Simulation summary

1. (100)-oriented Cu2SiSeS2 surface [Imm2], top layer Cu2SiSeS2, then Cu2SiSeS2, from the bulk band edges: r²SCAN electron affinity 4.53 eV
2. Ruddlesden-Popper Ba2ZrO4 [I4/mmm], (001) surface, ending in O over Ba, from the bulk band edges: HSE06 electron affinity 0.00 eV
3. Ba2CuWO6 [I4/mmm], (101) surface, ending in half a plane of Cu over BaO2, from the bulk band edges: r²SCAN electron affinity 3.18 eV
4. (011)-oriented KLi2BO3 surface [Pnma], top layer Li, then K, from the bulk band edges: r²SCAN electron affinity -0.75 eV
5. (100)-oriented tetragonal lead(II) tellurite surface, top layer O, then O and Pb2Te2, from the bulk band edges: HSE06 electron affinity 2.44 eV
6. (001)-oriented AgV3O8 surface [P21/m], top layer O, then V, from the bulk band edges: HSE06 electron affinity 6.38 eV
7. Ba2MnSi2O7 [C2/c], (010) surface, ending in 2 Ba over 2 O, from the bulk band edges: r2SCAN+U electron affinity -0.71 eV
8. BaAl4S7 [Pmn21], (100) surface, ending in AlS2 over Al2S2, from the bulk band edges: HSE06 electron affinity 2.80 eV
9. (331)-oriented SrCaAuBi surface [F-43m], top layer half a layer of Au, then Ca, from the bulk band edges: HSE06 electron affinity 2.84 eV
10. (11-1)-oriented AgPdZr2F11 surface [C2/m], top layer F, then F, from the bulk band edges: HSE06 electron affinity 5.48 eV
11. (010)-oriented CsCuS4 surface [P212121], top layer S, then S (out of CsS), Cs (out of CsS) and CuS, from the bulk band edges: r2SCAN+rVV10 electron affinity 3.06 eV
12. (010)-oriented PZT 20/80 surface [Cmm2], top layer half a layer of O, then PbTiO, 2 O, PbTiO, 2 O and PbZrO, from the bulk band edges: r²SCAN electron affinity 3.81 eV
13. (010)-oriented SrY2RhO6 surface [P21/c], top layer O, then O, O and Y, from the bulk band edges: r²SCAN electron affinity 3.67 eV
14. (001)-oriented Ag2Co3(P2O7)2 surface [P-1], top layer O, then Ag, from the bulk band edges: HSE06 electron affinity 3.44 eV
15. BaBi2S4 [Cmcm], (130) surface, ending in BaS over 2 S, from the bulk band edges: r2SCAN+rVV10 electron affinity 3.50 eV
16. (110)-oriented tetragonal magnesium difluoride surface, top layer F, then Mg2F2, from the bulk band edges: r²SCAN electron affinity 2.21 eV
17. (112)-oriented MnSc2TeO8 surface [Cmmm], top layer 4 O, then MnSc2Te, from the bulk band edges: HSE06 electron affinity 5.48 eV
18. (110)-oriented Ag2CdSiTeS3 surface [Cm], top layer half a layer of Te, then Ag, from the bulk band edges: r²SCAN electron affinity 4.85 eV
19. (100)-oriented Cs2LiLuCl6 surface [Fm-3m], top layer half a layer of Cs2Cl2, then LiLuCl4, from the bulk band edges: r2SCAN+rVV10 electron affinity 0.64 eV
20. (100)-oriented tetragonal strontium nickel molybdate surface, top layer O, then O, from the bulk band edges: r2SCAN+U electron affinity 3.74 eV
21. (110)-oriented ZnIr2S4 surface [Fd-3m], top layer S, then Ir, from the bulk band edges: HSE06 electron affinity 4.36 eV
22. (10-11)-oriented holmium oxide fluoride surface [R-3m], top layer F, then Ho, from the bulk band edges: HSE06 (remark: 4f levels left out) electron affinity 1.53 eV
23. (101)-oriented alpha-zinc diphosphide surface [P43212], top layer ZnP, then P, from the bulk band edges: r²SCAN electron affinity 3.89 eV
24. (110)-oriented BiIn2Te4 surface [P4/nnc], top layer half a layer of Bi, then Te, from the bulk band edges: HSE06 electron affinity 3.66 eV
25. (11-1)-oriented ordered Ga0.75Al0.25N surface [Cm], top layer GaAlN2, then Ga2N2, from the bulk band edges: HSE06 electron affinity 2.71 eV
26. (100)-oriented cubic tin(IV) oxide surface [Pa-3], top layer O, then Sn, from the bulk band edges: HSE06 electron affinity 6.54 eV; vs expt.: SnO2 (P42/mnm): electron affinity = 4.8 eV
27. Sr4RhTaO8 [Cmmm], (010) surface, ending in 2 O over 2 Sr, from the bulk band edges: r²SCAN electron affinity 0.97 eV
28. K3FeO3 [C2/m], (001) surface, ending in half a plane of K over K, from the bulk band edges: r2SCAN+U (remark: The ionisation energy lies outside the usual range, so it may be wrong) electron affinity -0.98 eV
29. (11-20)-oriented Ba4Cr2US9 surface [P321], top layer 3 Ba, then Ba2S5, from the bulk band edges: r2SCAN+rVV10 electron affinity 2.82 eV
30. (100)-oriented ordered Ga0.875Al0.125Sb surface [F-43m], top layer half a layer of Ga, then 4 Sb, from the bulk band edges: HSE06 electron affinity 3.68 eV
31. (100)-oriented Cs3AlP2 surface [P21/c], top layer Cs, then Cs and P, from the bulk band edges: HSE06 electron affinity 0.53 eV
32. (100)-oriented CaCuCrS3 surface [P21/m], top layer Cu, then S, from the bulk band edges: HSE06 electron affinity 3.93 eV